First-principles data

| compound | case | functional | remark | result |
|---|---|---|---|---|
| atomic F/Ni(100), clean surface | adsorbate density 1.04 nm^-2 | rev-vdW-DF2 | - | shortest bond from adsorbate F to surface Ni 2.17 Å |
| MoF6 adsorbed on bare NiSi(010), in the setting Pnma, whose b is the shortest axis | coverage 0.89 per nm², intact | r²SCAN+rVV10 | partly dissociated, with a bond stretched by over 18%; the thin slab distorts; the surface is metastable, as it has a lower form; at best metastable, as a reacted form is lower in r2SCAN+rVV10 | shortest bond from adsorbate F to surface Ni 2.13 Å; shortest bond from adsorbate F to surface Si 1.67 Å; largest change in Mo-F bond length on adsorption 0.415 Å |